Simulation summary

- Zn2SiTe4 [I-42m]: r2SCAN+rVV10 elastic stiffness C11 56.1 GPa, elastic stiffness C12 17.8 GPa, elastic stiffness C13 31.4 GPa, elastic stiffness C33 52.0 GPa, elastic stiffness C44 32.2 GPa, elastic stiffness C66 21.9 GPa
- GaIrLaCa [Amm2]: r²SCAN elastic stiffness C44 29.5 GPa, elastic stiffness C55 28.1 GPa, elastic stiffness C66 33.0 GPa
- Hf₃Si₂ [P4/mbm]: r²SCAN elastic stiffness C11 315 GPa, elastic stiffness C12 62.7 GPa, elastic stiffness C13 97.5 GPa, elastic stiffness C33 214 GPa, elastic stiffness C44 125 GPa, elastic stiffness C66 95.5 GPa
- Ho₅Sb₃ [P6₃/mcm]: r2SCAN+rVV10 elastic stiffness C11 146 GPa, elastic stiffness C12 64.4 GPa, elastic stiffness C13 35.0 GPa, elastic stiffness C33 133 GPa, elastic stiffness C44 41.0 GPa
- CuY₅Te₄ [I4/m]: r2SCAN+rVV10 elastic stiffness C11 122 GPa, elastic stiffness C12 35.7 GPa, elastic stiffness C13 19.4 GPa, elastic stiffness C33 164 GPa, elastic stiffness C44 24.9 GPa, elastic stiffness C66 35.0 GPa
- RuSbAs [Pmn21]: r²SCAN elastic stiffness C11 234 GPa, elastic stiffness C12 38.7 GPa, elastic stiffness C13 90.6 GPa, elastic stiffness C22 331 GPa, elastic stiffness C23 94.9 GPa, elastic stiffness C33 281 GPa
- LiSrLuS3 [C2/m]: r²SCAN elastic stiffness C46 -3.0 GPa
- ZnRhCa [Imma]: r²SCAN elastic stiffness C11 117 GPa, elastic stiffness C12 50.5 GPa, elastic stiffness C13 88.5 GPa, elastic stiffness C22 174 GPa, elastic stiffness C23 72.4 GPa, elastic stiffness C33 139 GPa